Calculated properties

compound, space group, system, functional, remark, result, measured
orthorhombic Ti3Pt3Ge2Si, No. 44, "neutral antisite Pt on the Ge sublattice, 36-atom cell", TM, "doubtful: the moment doesn't fit the electron count, so bands are partly filled on this k-mesh", net spin moment of the cell 1.546 μB; largest spin moment on one atom 0.225 μB, -
orthorhombic ordered InP0.75As0.125Sb0.125, No. 38, "neutral antisite Sb on the In sublattice (next to 1 As, 2 P and 1 Sb), 32-atom cell", SCAN, -, theoretical gap between filled and empty levels 0.000 eV, -
A15 Nb3Pt, No. 223, "Ge incorporated on the Nb sublattice, 1 in 24", r2SCAN+SOC, -, density of states within about 0.4 eV of the Fermi level 0.907 states/eV per atom, -
YbHg2, P6/mmm, "Ta substituting for Yb, 1 in 12", PBEsol, "doubtful: the average over energy may be far from the value at the Fermi level itself, and can even change the other way", density of states within about 0.4 eV of the Fermi level 3.565 states/eV per atom, -
tetragonal NbPt3Al2, No. 123, -, SevenNet-l3i5 (machine-learned potential), -, volume 15.4 Å³/atom, -
hexagonal LaIr3Pt2, No. 191, "Co incorporated on the Pt sublattice, 1 in 12", r2SCAN+rVV10, -, substitution energy 1.02 eV, -
monoclinic BaCaCoN2, No. 12, -, MACE-MPA-0 (machine-learned potential), -, bulk modulus 46 GPa, -
orthorhombic Zr3AlS, No. 63, "neutral antisite Al on the Zr sublattice (15-fold site), 30-atom cell, from the pure elements", TM, doubtful: it includes the strain energy of another functional's geometry, formation energy 1.90 eV, -
monoclinic K2TiBr4I2, No. 12, "Nb incorporated on the Ti sublattice, 1 in 4", r²SCAN, -, theoretical widest gap near the Fermi level 1.121 eV; theoretical gap between filled and empty levels 0.400 eV, -
tetragonal Na2CdGeO4 (100) surface, No. 82, 7.7 Å film, r²SCAN, -, theoretical band gap 2.16 eV, -
Mn2HfSnO6, R3, -, HSE06, -, theoretical widest gap near the Fermi level 3.519 eV; theoretical gap between filled and empty levels 3.519 eV; largest spin moment on one atom 4.355 μB, -
tetragonal CoPt6Sn, No. 123, "neutral Sn monovacancy, 32-atom cell, from the pure elements", r2SCAN+rVV10, doubtful: it includes the strain energy of another functional's geometry, formation energy 2.80 eV, -
rhombohedral Hf2RhAl3, No. 166, "neutral antisite Rh on the Hf sublattice, 24-atom cell, from the pure elements", r2SCAN+SOC, -, formation energy -0.14 eV, -
ErPd3S4, Pm-3n, "neutral Er vacancy, 32-atom cell", PBEsol, -, density of states within about 0.4 eV of the Fermi level 0.652 states/eV per atom; spin polarisation near the Fermi level -76.42 %; net spin moment of the cell 8.264 μB; largest spin moment on one atom 2.626 μB, -
As, P-3m1, "neutral As interstitial, 36-atom cell, from the pure elements", HSE06+D3(BJ), doubtful: it includes the strain energy of another functional's geometry, formation energy 1.60 eV, -
monoclinic Sn4Sb3AsS2Te8, No. 8, -, rev-vdW-DF2, -, energy of mixing from Sn2Sb2STe4 and Sn2As2STe4 in the P-3m1 structure 2.714 meV/atom, -
tetragonal Pd7InSb2 (100) surface, No. 139, 8.0 Å film, PBEsol, -, work function 4.54 eV, -
SrTiN2, -, "(100) film, about 10 Å thick, with Hf for the outermost Ti", LDA, -, ionization energy 3.27 eV, -
rhombohedral ordered Cd0.2Hg0.2Zn0.6Te, No. 160, -, Stillinger-Weber (force field), -, volume 30.4 Å³/atom, -
Ba2Pd4Sn3Bi, P-4m2, "Cd substituting for Sn (4-fold site), 1 in 9", HSE06, -, substitution energy 0.31 eV, -
triclinic KMnCl3, No. 2, "Fe incorporated on the Mn sublattice, 1 in 6", PBEsol, -, net spin moment of the cell 1 μB; largest spin moment on one atom 4.166 μB, -
hexagonal FeNi7, No. 187, -, PBEsol, -, formation energy 0.01 eV/atom, -
VSn2Se6, P-31m, "sheet, 1 layer", r2SCAN+D3(BJ), "doubtful: the cells may differ in a second way, such as a distortion that only some of them made, so their differences needn't come from the stated change", density of states within about 0.2 eV of the Fermi level 0.337 states/eV per atom, -
monoclinic GeSi5 (010) surface, No. 13, "10.9 Å film, hydrogen-capped", HISS, doubtful: the cell's symmetry or starting geometry may have kept it from a lower structure, electron affinity 3.49 eV, -
TaW3Se6Te2, P3m1, "P substituting for Se (site 6 of 6), 1 in 18", rVV10, -, substitution energy 0.93 eV, -
tetragonal CaZrP (100) surface, No. 129, 6.2 Å film, PET-OMAD-S (machine-learned potential), -, surface energy 1.18 J/m2, -
orthorhombic Ca2PtAu, No. 38, "neutral Ca monovacancy (next to 3 Au and 4 Pt), 24-atom cell, from the pure elements", LDA, doubtful: it includes the strain energy of another functional's geometry, formation energy 4.12 eV, -
rhombohedral ScHCl, No. 166, -, rVV10, -, density of states within about 0.4 eV of the Fermi level 0.281 states/eV per atom, -
monoclinic ordered Ti0.5Zr0.5Se1.75Te0.25, No. 6, -, LDA, doubtful: it includes the strain energy of another functional's geometry, formation energy -1.16 eV/atom, -
CrB-type NiB, -, -, r²SCAN, -, lattice constant a 2.916 Å; lattice constant b 7.309 Å; lattice constant c 2.964 Å, "a = 2.93 Å (oC8, on the paper's own axes)"
rhombohedral RhPt4, No. 166, -, r2SCAN+rVV10+SOC, -, density of states within about 0.2 eV of the Fermi level 1.634 states/eV per atom, -
HfVO4, C2/m, "N substituting for O (site 1 of 4), 1 in 24", r²SCAN, -, lattice constant a 12.73 Å; lattice constant b 3.835 Å; lattice constant c 6.673 Å; mean distance from the doped site to its 3 nearest neighbours 2.006 Å; change in volume per atom -0.172 %, -